DFT (r2SCAN) predicts that cubic AlBeF6Na (space group F-43m, No. 216) has an enthalpy of formation of -3.45 eV atom⁻¹.